DD-r2SCAN run on 4H-SiC, interstitial nitrogen atom neighboring nitrogen at the carbon position, h configuration on the C sublattice, M(q = +1) = 1 μ_B, M(q = 0) = 0 μ_B, with the q = +1 state metastable (remark: such values missed their lab check) finished: vertical photoluminescence energy for electron capture at charge +1 = 2.54 eV, vertical optical ionization energy, hole to the valence band, initial charge state +1 = 0.96 eV